First-principles data

Calculations on a cobalt substitutional on indium ($\mathrm{Co_{In}}$) in zinc blende indium(III) arsenide [F$\bar{4}$3m, cubic] (q = -1, S = 3/2, without phonon–carrier scattering, n$_{def}$ = 1×10²⁰ cm⁻³) with HSE06 (partly with r²SCAN force constants) + T-matrix and Boltzmann transport (remark: the same calculation in r2SCAN missed its lab check on dopants that give free carriers; leaves out scattering by the defect's spin or reorientation) yield a κ$_L$ (300 K, defect mass perturbation only) of 24.0 W m⁻¹ K⁻¹.

With PBEsol on rescaled r²SCAN geometries, we obtain for a freestanding 1.1-nm-thick (100)-oriented thin film of TaN (tantalum mononitride) [Fm$\bar{3}$m, cubic] (5-layer slab) (remark: this method missed its lab check on elements' work functions) a Φ of 3.05 eV.

Calculations on an O atom (bonded to 2 In and 2 Ga; to 1 In and 2 Ga without the defect; 2.59 Å from the defect) at interstitial H (charge -1; as H on metal; nearest metals Ga at 1.6 Å, In at 2.0 Å, Ga at 2.7 Å, In at 2.7 Å and Ga at 3.3 Å) in amorphous indium gallium oxide with an atomic In:Ga ratio of 1:1 with HSE06 on r²SCAN geometries (remark: such values missed their lab check; a learned potential made the glass; usually not the lowest form at this charge) yield a C_Q(¹⁷O) of -2.07 MHz.

Calculations on the lanthanum-silicon pair ($\mathrm{La_{Hf}}$–$\mathrm{Si_{Hf}}$) in HfO$_2$ (hafnium dioxide) [Pca2$_1$, orthorhombic] (charge 0, spin 1/2, about C1 symmetry, nucleus: Hf with 7 O at 2.06 to 2.20 Å, 2.14 Å from the atom with the most spin) with DFT-HSE06 (remark: a lower, rearranged state exists; the electron may be partly the host's own) yield a local spin population from Voronoi analysis of -0.009 electrons, a l = 1 component of the spin population in the atom's PAW sphere of -0.001 electrons and a d-projected spin magnetization within the atom's PAW sphere of -0.008 electrons.

Calculations on Ir on Al's site in alpha-Al2O3 [R-3c] (charge -3, spin 1/2, about C1 symmetry, nucleus: O with 3 Al at 1.78 to 1.88 Å, 2.55 Å from the atom with the most spin) with DFT-HSE06 (remark: this charge is never the stable one) yield a l = 1 component of the spin population in the atom's PAW sphere of 0.013 electrons.

With harmonic transition-state theory on rev-vdW-DF2, we obtain for the dissociation step *Ru(PF$_2$)(PF$_3$)$_2$ → *Ru(PF$_3$)$_2$ + *PF$_2$ on the (0001) facet of Ru (remark: this method missed its lab check on barriers; a ligand is bound by another atom than usual) a log10 of the backward rate constant in site⁻¹ s⁻¹ at 300 °C and unit coverages of 8.2.

Calculations on wurtzite AlN with Li on 4.17% of the cation sites and Ta on 4.17% of the cation sites (stress-free, one quasi-random Al44Li2Ta2N48 cell, uniform polarization reversal through the layered hexagonal structure) with DFT-PBEsol (remark: not checked against measurements) yield a switching barrier E$_b$ of 130.0 meV per formula unit, an E$_{reversed}$ − E$_{initial}$ (dopants fixed in place) of 4.4 meV per formula unit and a ½ΔP on switching, c-axis component of 129.5 μC cm⁻².

With DFT-r2SCAN, we obtain for an O atom (bonded to 4 Zn; 3.93 Å from the defect) at interstitial H (charge -1; as H on metal; nearest metals In at 1.8 Å, Ga at 2.2 Å, Zn at 2.6 Å, Zn at 2.7 Å and Ga at 2.9 Å) in amorphous mixed oxide of indium, gallium and zinc in the atomic proportions 5:1:6 (remark: not checked against measurements; a learned potential made the glass; usually not the lowest form at this charge; without the cell's charged background, about 0.2 eV higher per unit of positive charge; with the core hole its sign may differ) an initial-state O 1s core-level shift (CLS) from the mean O binding energy in the defect-free film of 0.65 eV and an initial-state O 1s core-level binding energy shift relative to the same atom in the defect-free structure of -0.01 eV.

Calculations on wurtzite-type ZnS with calcium substituted on 4.17% of the cation sites (single-domain, fully relaxed Zn$_{46}$Ca$_2$S$_{48}$ supercell, one special quasi-random structure) with DFT-HSE06 (remark: not checked against measurements) yield an elastic stiffness C$_{11}$ of 116 GPa, an elastic stiffness C$_{12}$ of 55 GPa, an elastic stiffness C$_{13}$ of 45 GPa, an elastic stiffness C$_{33}$ of 129 GPa and an elastic stiffness C$_{44}$ of 27 GPa.

Calculations on gallium interstitial in amorphous Al$_3$O$_3$N (charge state q = 0, lowest-energy site per supercell, averaged over supercells) with r²SCAN+rVV10 on r²SCAN geometries (remark: not checked against measurements; a learned potential made the glass; charge or spin leaves the guest in some cells) yield an incorporation energy with respect to bulk Ga of 2.71 eV and a solution energy relative to a free Ga atom of -0.32 eV.

With LAK on r²SCAN geometries, we obtain for a Ga atom (bonded to 4 O; 2.90 Å from the defect) at an O vacancy (charge +2; the missing O was bonded to 1 Ga and 3 Zn; nearest metals Zn at 2.2 Å, Zn at 2.4 Å, Zn at 2.8 Å, Ga at 2.9 Å and Ga at 3.1 Å) in amorphous Ga-Zn oxide (Ga:Zn = 1:5) (remark: such values missed their lab check; a learned potential made the glass; includes a lasting rearrangement of the glass) a ⁷¹Ga quadrupole coupling C_Q (eQV_zz/h) of -15.5 MHz.

With PBEsol ΔSCF on HSE06 geometries, we obtain for an Al atom (bonded to 4 O at 1.72 to 1.93 Å; 2.7 Å from the defect's centre; 5.1 Å into the amorphous Al2O3 from the other interface) at an O vacancy (charge +2; 4.2 Å into the amorphous Al2O3 from the interface) in a stack of a-HfO$_2$/a-Al$_2$O$_3$ stack (remark: atoms' shifts narrowly missed their lab check; one small model of the interface; includes a wider rearrangement of the stack; the frozen core made Al's shifts 12% off in test molecules) an Al 2p core-level shift (CLS) referenced to the same atom in the defect-free cell of 0.92 eV, an initial-state contribution to the Al 2p core-level shift relative to the same atom without the defect of 0.98 eV and a screening part of the defect-induced Al 2p core-level shift (same atom, with vs. without the defect) of -0.06 eV.

With DFT (LDA), we obtain for B3-type AlN with cation-site occupancies of 8.33% Be and 8.33% Ge (σ = 0, single SQS configuration, Al$_{40}$Be$_4$Ge$_4$N$_{48}$) (remark: not checked against measurements) an energy relative to the wurtzite phase of 19.2 meV per formula unit.

With rev-vdW-DF2, we obtain for H$_2$_ads → 2 H_ads on Ir(111) (NH precoverage = 7.8 nm⁻²) (1.03 nm² of surface per periodic cell) (remark: this method missed its lab check on clean surfaces' barriers; the layer has a lower arrangement that the search missed; the barrier may be too high, as the path starts above the reactants' lowest state; counts from the reactant's rearranged layer; the top may be too high, as its layer is in a higher form than the reactant's; the saddle is mainly another motion than the bond's breaking; the clean surface's value is doubtful) an E$_{TS}$(covered) − E$_{TS}$(clean), both relative to the gas phase of 0.51 eV.

Calculations on a ZrS$_2$ monolayer on a polar CuBiP$_2$S$_6$ monolayer (√3×√3 supercell stacked on 1×1 with a 30° rotation, lattice mismatch taken up by the polar layer, whose dipole points towards the ZrS$_2$ on its side with Cu) with optB86b-vdW (remark: not checked against measurements) yield an E$_{VBM}$(ZrS$_2$) − E$_{VBM}$(polar layer) of -0.460 eV, a top of the ZrS$_2$ valence band referred to the vacuum level under the polar layer of -6.826 eV and a conduction band minimum of ZrS$_2$ relative to the vacuum level below the polar layer of -5.712 eV.

Calculations on the gas-phase dissociative electron attachment e⁻ + MgCp(iPr) → MgCp + iPr⁻ with r²SCAN-D4//ωB97X-D3(BJ) (remark: not checked against measurements) yield a thermodynamic threshold energy at 0 K of 2.30 eV.

Calculations on the etch step *Ga + *AsH + HF(g) + NH3(g) → *Ga-F + *AsH-H + NH3(g) (HF splitting its H-F bond over Ga and AsH, with NH3 as the proton's relay) on GaAs(110) whose top Ga and As atoms carry one OH and one H respectively (simulation cell with a 1.35 nm² cross-section parallel to the surface) with r²SCAN+rVV10 (remark: not checked against measurements; the surface is metastable, as it has a lower form) yield a total binding energy of the two co-adsorbed molecules before reaction (negative if bound) of -1.51 eV.

With r²SCAN ΔSCF on r²SCAN+rVV10 geometries, we obtain for a C atom (in C2H5S; bonded to 3 H and C) of reacted EtSH (split into C3H8S (with CH3 from the slab, with no bond to the surface) and H (on O)) on α-cristobalite-type SiO$_2$(101) with a surface OCH$_3$ concentration of 4.9 × 10¹⁸ m⁻² (θ = 0.61 nm⁻²) (remark: not checked against measurements; other products may be lower) a C 1s core-level shift (CLS) with respect to carbon bonded to 3 H and one C in the free ethanethiol molecule of -1.01 eV, an initial-state part of the C 1s shift (relative to C bonded to 3 H and C in gaseous EtSH) of -0.22 eV and a final-state (screening) part of the C 1s shift (relative to C bonded to 3 H and C in gaseous EtSH) of -0.79 eV.

Calculations on a C atom (in C14H17Ru; bonded to H, 2 C and Ru, and to Ta of the surface) of reacted Ru(EtCp)2 (split into C14H17Ru (on Ta) and H (on Ta)) on bare Ta(110) slab (θ = 0.81 nm⁻²) with RPBE ΔSCF on r²SCAN+rVV10 geometries (remark: its lab check passed, but had no case like this; other products may be lower) yield an E$_B$(C 1s) (E$_F$ = 0, calibrated to one experimental line) of 284.70 eV.

Calculations on the conversion of Rh(acac)(CO)$_2$* to co-adsorbed Rh(CO)$_2$* and acac* on Rh(111) covered beforehand with 7.6 CO per nm² (1.57 nm² cell, acac: acetylacetonate) with rev-vdW-DF2 (remark: this method missed its lab check on clean surfaces' barriers; the barrier may be far too high, as the path may not begin at the reactant's lowest pose; the barrier may be far too high, as the top wasn't joined to the reactant; no saddle, as the path falls straight to the products) yield a forward barrier on the proposed reaction coordinate, measured from the adsorbed reactant of 1.34 eV and a peak energy of the proposed reaction pathway with respect to the gaseous reactant of -1.04 eV.

With optB86b-vdW on r²SCAN geometries, we obtain for a platinum substitutional on silicon ($\mathrm{Pt_{Si}}$) in RuSi (ruthenium monosilicide) [Pm$\bar{3}$m, cubic] (Δμ$_i$ ≤ 0 and vacancy E$_f$ ≥ 0 as the only bounds on the rich limits, no limits from other compounds) (remark: not checked against measurements) a solution energy of Pt under Ru-rich conditions, relative to bulk Pt of 1.59 eV and a solution energy of Pt under Si-rich conditions, relative to bulk Pt of 2.19 eV.

With HISS, we obtain for the boron-carbon pair ($\mathrm{B_{Si}}$–$\mathrm{C_{N}}$) in β-silicon nitride (3-coordinate N site, mean N–Si bond length 1.73 Å, spin-only moments 0 μB (charge +2) and 1 μB (charge +1)) (remark: such values missed their lab check) a relaxation energy in charge state +2, from the equilibrium geometry of charge state +1 of 1.16 eV, a Huang–Rhys factor S for relaxation in charge state +2 from the geometry of charge state +1 of 30, a ħΩ (charge +2, +2/+1 configuration coordinate) of 33 meV, a relaxation energy in charge state +1, from the equilibrium geometry of charge state +2 of 2.22 eV, a Huang–Rhys factor S for relaxation in charge state +1 from the geometry of charge state +2 of 37 and a ħΩ (charge +1, +2/+1 configuration coordinate) of 57 meV.

Calculations on In on Ga's site next to interstitial F in wurtzite GaN [P63mc] (charge 0, spin 1/2, about C1 symmetry, nucleus: Ga with 4 N at 1.90 to 1.93 Å, 1.9 Å from the atom with the most spin) with DFT-HSE06 (remark: this charge is never the stable one) yield a local spin population from Voronoi analysis of -0.005 electrons, an atomic s spin population ρ$_s$ (PAW sphere) of -0.006 electrons, a l = 1 component of the spin population in the atom's PAW sphere of -0.012 electrons and a d-projected spin magnetization within the atom's PAW sphere of 0.010 electrons.

Calculations on ZrB2 [P6/mmm] (AlB2-type structure, in tension along [2-1-10], other stresses relaxed) with DFT-r2SCAN yield a small-strain Young's modulus of 541 GPa.